Simulation summary

We ran DFT (PBEsol) on Ge migration by the vacancy mechanism in wurtzite GaN in P63mc (path: the lowest for long-range travel within one plane, on Ga's site, paired with a vacancy of Ga, charge -2) (remark: not checked against measurements) and found that its migration barrier is 2.37 eV.
We ran transition-state theory on optB88-vdW//r2SCAN+rVV10 on the reaction Ru(chd)(CO)3 → Ru(chd)(CO)2* + CO* (Ru(chd)(CO)3 = tricarbonyl(1,3-cyclohexadiene)ruthenium) at a full inhibitor layer of pyridine (bound by pyridine → pyridine*; 2.5 per nm²) on Ru (0001), bare (1.57 nm² cell, gas at 10 Pa) (remark: not checked against measurements; from a constrained structure, not a true saddle; the inhibitors move aside, over an unknown barrier; the rate leaves out the wait in a deeper state, so may be far too fast; the top may be a constrained point on the way into the layer; with estimated vibrations) and found that its log10 of the net rate per site in s⁻¹ at 150 °C, for this reaction in the absence of competing ones is -11.7, its log10 of the net rate per site in s⁻¹ at 250 °C, for this reaction in the absence of competing ones is -10.1 and its log10 of the net rate per site in s⁻¹ at 350 °C, for this reaction in the absence of competing ones is -9.1.
When ZrIrSn in P6̄2c, no. 190 (r2SCAN structure) is calculated with r2SCAN + SOC + Boltzmann transport with a constant relaxation time (remark: the same calculation in r2SCAN missed its lab check on Hall coefficients for a constant mean free path; so anisotropic that a polycrystal's value can lie far from the mean), the ordinary Hall coefficient R0 at 295 K in a weak field parallel to a (negative for electron-like carriers) is -2.01 ×10⁻¹⁰ m³/C, the low-field ordinary Hall coefficient RH at 295 K for B ∥ c is 1.50 ×10⁻¹⁰ m³/C and the direction-averaged ordinary low-field Hall coefficient RH at 295 K (negative for electrons) is -0.840 ×10⁻¹⁰ m³/C.
When SiMe3(NHSiMe3) adsorbed on a free monolayer of MoS2, with one top S in 16 missing (coverage 0.72 per nm², intact) is calculated with HSE06-D3//r2SCAN+rVV10 (remark: not checked against measurements), the E_ads (negative for stable adsorption) is -0.95 eV.
We ran r2SCAN+rVV10 on the reaction BuPO3H2 → O2P(OH)Bu* + H* (by O-H scission; BuPO3H2 = butylphosphonic acid) on amorphous Ta2O5 with 4.7 OH per nm² (1.27 nm² cell) (remark: this method missed its lab check on barriers; one patch of a glass that a learned potential made; the slab has a lower form) and found that its reaction barrier from the adsorbed state is 0.28 eV and its saddle-point energy relative to the isolated reactants is -2.00 eV.
We ran LAK on r2SCAN geometries on a Zn atom (bonded to 4 O; 3.84 Å from the defect) at an O vacancy (charge 0; the missing O was bonded to 2 In and 2 Zn; nearest metals Zn at 1.5 Å, In at 1.9 Å, In at 2.4 Å, Zn at 2.6 Å and Zn at 3.0 Å) in amorphous In-Zn-O with In:Zn = 1:3 (remark: such values missed their lab check; a learned potential made the glass; it may ionize in a larger cell; includes a lasting rearrangement of the glass) and found that its ⁶⁷Zn NMR quadrupolar coupling parameter C_Q is 19.9 MHz.
Experiment gives PdPb2 (I4/mcm) a = 6.849, c = 5.833 Å (CuAl2 type, X-ray diffraction). When PdPb₂ in I4/mcm, no. 140 is calculated with DFT (r2SCAN), the lattice parameter a is 6.932 Å and the lattice parameter c is 5.904 Å.
When sulfur at the oxygen position (S_O) in ZnInGaO₄ in R3m, no. 160 (ordered model, (1 Ga + 3 Zn)-coordinated O site, neutral) is calculated with HSE06 (partly with r2SCAN force constants) + T-matrix (remark: not checked against measurements; the real, disordered material conducts heat much less well), the resonance frequency for phonon scattering is 2.5 THz.
When an O atom (bonded to 3 In and 1 Zn; 3.59 Å from the defect) at interstitial H (charge -1; as H on metal; nearest metals Ga at 1.6 Å, Ga at 2.0 Å, Zn at 2.6 Å, Zn at 3.1 Å and In at 3.3 Å) in amorphous In-Ga-Zn oxide (In:Ga:Zn = 2:1:3) is calculated with HSE06 on r2SCAN geometries (remark: such values missed their lab check; a learned potential made the glass; usually not the lowest form at this charge), the NQCC C_Q for ¹⁷O is 4.38 MHz.
When the fluorine-on-oxygen substitutional defect in amorphous indium-gallium-zinc oxide (In:Ga:Zn molar ratio of 4:2:3) (at an O site originally bonded to In at 2.05 Å, In at 2.10 Å, In at 2.11 Å) is calculated with hybrid DFT (HSE06) (remark: a learned potential made the glass; not checked against measurements; one site in one model), the ΔE for filling V_O with ½F₂ (q = 0 → +1, EF = E_CBM, negative if favorable) is -4.19 eV and the ΔE for filling V_O with ½F₂ (q = +2 → +1, EF = E_CBM, negative if favorable) is -4.62 eV.
We ran HSE06 ΔSCF on r2SCAN+rVV10 geometries on AlN(0001) with three NH₂ and one NH₃ per four outermost Al atoms, one on each (remark: its lab check passed, but had no case like this; the slab has an unscreened polarization field) and found that its vacuum-referenced N 1s XPS binding energy of the interior component at a depth of roughly 6 Å (calibrated to a single measured peak) is 400.76 eV.
We ran r2SCAN+rVV10 on vacancy-compensated Sr-doped Hf₀.₅Zr₀.₅O₂ (monoclinic, P21/c) with 3.12% Sr on cation sites and 1.56% vacancies on O sites (clamped to the polar phase's (111) plane at -1% biaxial strain, in its own lowest orientation, one quasi-random Zr16Hf15SrO63 cell) (remark: the monoclinic phase is strongly distorted) and found that its mass density ρ is 7.765 g cm⁻³ and its effective polar optical phonon frequency is 273 1/cm.
We ran r2SCAN+rVV10 on antipolar orthorhombic (Pbca) ZrO2 with Ba on 9.38% of the cation sites and compensating vacancies on 4.69% of the O sites (stress-free, one quasi-random Zr29Ba3O61 cell) (remark: not checked against measurements; the polar phase is strongly distorted) and found that its total energy difference with respect to the polar Pca2_1 polymorph is -5.4 meV per formula unit.
When the band of the O-H stretch of weakly hydrogen-bonded OH bonded to two Hf (one mode per cell) at the reacting site after the step OH* + aniline → NHPh* + H2O on hydroxylated monoclinic HfO₂(1̄11) with terminal and bridging OH densities of 2.3 and 2.3 nm⁻² respectively (1.3 nm² cell) is calculated with rev-vdW-DF2 (remark: such values missed their lab check in r2SCAN+rVV10; the product may have lower forms), the vibrational frequency in the harmonic approximation is 3388 1/cm.
When one Cl2 molecule in glassy phosphosilicate network of composition Si₃₂P₄O₇₄ with 0.125 P atoms per Si is calculated with rev-vdW-DF2 on r2SCAN+rVV10 geometries (remark: not checked against measurements; the glass is a bond-switching model), the median lowest-site insertion energy E_ins (5 cells, free-gas reference, negative = bound) is -0.35 eV.
We ran HSE06 (relaxed in HSE06) on missing oxygen atom in amorphous In-Ga oxide with an In-to-Ga atomic ratio of 1:5 (180-atom sample no. 4) (remark: a learned potential made the glass; not checked against measurements; the RPA puts such levels lower in energy; corrected for the glass's own relaxation) and found that its energy separation EC − ET for the +2/0 transition between the lowest-energy sites of the two charge states is 0.21 eV.